First-principles data

At the DFT (LDA) level, CdPbPAs (No. 160) shows a density of electronic states g(E) within roughly 0.2 eV on either side of the Fermi level of 0.156 states/eV per atom and an average electron speed at the Fermi level of 4.658 10⁵ m/s.
According to DFT-PBEsol, CsHSe (R3m) has a hole eff. mass (directional harmonic avg.) of 0.816 m_e, a G_Hill of 3.21 GPa, a VRH-averaged elastic modulus E of 8.72 GPa, a C11 of 21.22 GPa and a C12 of 10.46 GPa.
At the MACE-MPA-0 (machine-learned potential) level, NbPt3 (No. 221) shows a lowest zone-centre optic mode frequency (negative when imaginary) of 87.19 cm^-1.
According to TM, Ca3Ga6BiSb2 (No. 12) has a density of electronic states g(E) within roughly 0.4 eV on either side of the Fermi level of 0.415 states/eV per atom.